Calculated properties

1. Sr₂BN₂F (space group Pnma), neutral missing F atom (v_{F}), in the fluorine-rich limit: r²SCAN defect formation energy 6.80 eV
2. Mg₃ZnGa (space group C2/m), neutral missing Ga atom (v_{Ga}), in the gallium-rich limit: r²SCAN defect formation energy 0.63 eV